DFT results

orthorhombic TaPtCu (Imm2, no. 44) was studied in r²SCAN, where its minimum tantalum–platinum bond distance d_min equals 2.69 Å and its minimum tantalum–copper bond distance d_min equals 2.72 Å. Within r²SCAN, orthorhombic lanthanum nitride (Pmmn, no. 59) is found to have an electron effective mass m* of 0.38 m_e.